First-principles data

RhLaGe3 (space group I4mm, no. 107) by DFT (r2SCAN) => net spin moment 0.00 μB per atom
Ga2PtBa4 (space group R-3m, no. 166) by DFT (r2SCAN) => net spin moment 0.00 μB per atom
NaB5C (space group P4mm, no. 99) by DFT (r2SCAN) => net spin moment 0.00 μB per atom
Pt3Mg2LiSb3 (space group Imm2, no. 44) by DFT (r2SCAN) => net spin moment 0.00 μB per atom
NaAsF6 (space group R3, no. 146) by DFT (r2SCAN) => net spin moment 0.00 μB per atom
Li11Si6As5Te22 (space group C2, no. 5) by r2SCAN+rVV10 => net spin moment 0.00 μB per atom
Cd2MgLi (space group Fm-3m, no. 225) by DFT (r2SCAN) => net spin moment 0.00 μB per atom
MoCaB4 (space group P6/mmm, no. 191) by DFT-PBEsol => net spin moment 0.00 μB per atom
Cd3PtPd2Ra3 (space group P-62m, no. 189) by DFT (r2SCAN) => net spin moment 0.00 μB per atom
SrPd2Si2 (space group I4/mmm) by DFT-PBE => net spin moment 0.00 μB per atom
AlAuTa6 (space group Pm-3, no. 200) by DFT (r2SCAN) => net spin moment 0.00 μB per atom
AsTeI (space group P21/m, no. 11) by r2SCAN+D4 => net spin moment 0.00 μB per atom
SnTl2F6 (space group P-3m1, no. 164) by r2SCAN+rVV10 => net spin moment 0.00 μB per atom
LuZnSi (space group P-6m2) by DFT (r2SCAN) => net spin moment 0.00 μB per atom
Bi2Ca (space group Cmcm, no. 63) by DFT (r2SCAN) => net spin moment 0.00 μB per atom
MoO5Se (space group P21/m, no. 11) by r2SCAN+rVV10 => net spin moment 0.00 μB per atom
Ta4NiH5 (space group Imm2) by DFT (r2SCAN) => net spin moment 0.00 μB per atom
BiTh (space group Fm-3m, no. 225) by r2SCAN+rVV10 => net spin moment 0.00 μB per atom
ZnPdBa2 (space group Amm2, no. 38) by DFT-PBE => net spin moment 0.00 μB per atom
Al3Na4Si3O12Cl (space group P63, no. 173) by DFT (r2SCAN) => net spin moment 0.00 μB per atom
TiSe3 (space group P21/m, no. 11) by r2SCAN+rVV10 => net spin moment 0.00 μB per atom
Li4BN5 (space group P2/m, no. 10) by DFT (r2SCAN) => net spin moment 0.00 μB per atom
NH4Na2I3 (space group I-42m) by r2SCAN+rVV10 => net spin moment 0.00 μB per atom
Ca2C3 (space group C2/m, no. 12) by DFT (r2SCAN) => net spin moment 0.00 μB per atom